{"compound": "monoclinic CsSnCl3", "space_group": "P21/c", "method": "the Bethe-Salpeter equation (on r²SCAN's bands)", "total oscillator strength of the first bright exciton [per nm³]": 2.73, "height of the lowest singlet exciton above the lowest triplet [meV]": 452.8, "best-polarised oscillator strength of the first bright exciton [per nm³]": 8.2, "binding energy of the lowest singlet exciton by the Bethe-Salpeter equation [eV]": 0.688, "height of the first bright exciton above the lowest singlet [meV]": 0.000, "separation of the lowest singlet from the first that isn't dark [meV]": 0.000}
{"compound": "K2Cu2HfTe4", "space_group": "C222", "method": "hybrid DFT (HSE06)", "calculated least direct gap [eV]": 2.14}
{"compound": "BaNb4O6", "space_group": "P4/mmm", "method": "isotropic Eliashberg theory in r²SCAN", "superconducting temperature by isotropic Eliashberg theory in r2SCAN [K]": 0.0}
{"compound": "Ra3Pd2Ag3Tl", "space_group": "P-62m", "method": "DFT (r2SCAN)", "volume [Å³ per atom]": 29}
{"compound": "CsSbO2", "space_group": "C2/c", "method": "DFT (r2SCAN)", "hole mass in the heaviest direction [mₑ]": 19.81, "density-of-states mass of the holes [mₑ]": 9.61, "holes' distance to the next band at their edge [eV]": 1.25, "holes' least distance to the next band, among the states near their edge [eV]": 0.95}
{"compound": "La2Te2S", "space_group": "Cmc21", "method": "DFT (r2SCAN)", "electronic permittivity": 7.85}
{"compound": "Zr3C2N", "space_group": "P-3m1", "method": "DFT (r2SCAN)", "volume [Å³ per atom]": 13}
{"compound": "YMg2Pt", "space_group": "Fm-3m", "method": "r²SCAN, from the optical spectrum", "plasma energy of the free electrons [eV]": 4.33}
{"compound": "Ti3In", "space_group": "Pm-3n", "method": "DFT (PBEsol)", "density [g/cm³]": 6.18, "states at Fermi level [per eV per atom]": 1.19}
{"compound": "Nb2O5", "space_group": "I41/amd", "method": "r²SCAN with independent particles and HSE06's gap, at long wavelengths", "long-wave birefringence by independent particles": 0.174, "long-wave refractive index by independent particles": 2.27, "lab value": "Nb2O5 (B, C2/c): refractive index 2.64 (at 632.8 nm)"}
{"compound": "Na4AuTl", "space_group": "Fmmm", "method": "DFT (r2SCAN)", "net moment [μB per atom]": 0.0}
{"compound": "YTiSbO6", "space_group": "P312", "method": "hybrid DFT (HSE06)", "calculated least direct gap [eV]": 4.89, "calculated band gap with spin-orbit coupling [eV]": 4.72, "density [g/cm³]": 5.26, "energy above competing phases [meV/atom]": 15}
{"compound": "Li2IrPt", "space_group": "P-6m2", "system": "wavelength: 633, thickness: 10", "method": "r²SCAN+rVV10", "least plasma energy over polarisations [eV]": 0.76, "energy of the lowest plasmon [eV]": 10.20, "width of the clear window above the lowest plasmon [eV]": 0.00, "reflectance at 633 nm [%]": 50, "plasmonic quality −ε1/ε2 at 633 nm": 0.01, "lightness L*": 78}
{"compound": "Tl2BaMo2O8", "space_group": "R-3m", "method": "DFT (r2SCAN)", "volume [Å³ per atom]": 18}
{"compound": "AcCuO3", "space_group": "Pm-3m", "method": "r²SCAN, for the best-conducting or the mean polarisation", "photon energy at which transitions between bands give an ε2 of 1 for the best-conducting or the mean polarisation [eV]": 0.72}
{"compound": "HfZr4C5", "space_group": "I4/m", "method": "PBEsol, at 300 K with vibrations", "volume at 300 K with vibrations by PBEsol [Å³ per atom]": 12.73}
{"compound": "half-Heusler TiCoSb", "system": "temperature: 300", "method": "Boltzmann equation in PET-MAD (on a structure that the potential relaxed and DFT didn't)", "free path beyond which half of the heat is carried at 300 K by the Boltzmann equation in a learned potential [nm]": 84.7}
{"compound": "ScOCl", "space_group": "R-3m", "method": "DFT (r2SCAN)", "volume [Å³ per atom]": 17}
{"compound": "KC2O3F3", "space_group": "P1", "method": "DFT (r2SCAN)", "energy of formation [eV per atom]": -1.9}
{"compound": "Lu3As2Te", "space_group": "P63/mmc", "method": "DFT (r2SCAN)", "resistivity at 300 K [μΩ cm]": 21}
{"compound": "SrMg2Pd", "space_group": "Cmcm", "method": "r²SCAN, from the optical spectrum", "plasma energy of the free electrons [eV]": 4.53}
{"compound": "cuprite (Cu2O)", "method": "optB86b-vdW", "net moment [μB per atom]": 0.0}
{"compound": "Na3AgO2", "space_group": "Ibam", "method": "DFT (r2SCAN)", "net moment [μB per atom]": 0.0}
{"compound": "Re3SnAs6", "space_group": "I4/mmm", "system": "element: Sn", "method": "r²SCAN+rVV10", "field gradient Vzz at Sn [10²¹ V/m²]": -13.03, "asymmetry η of the gradient at Sn": 0.00}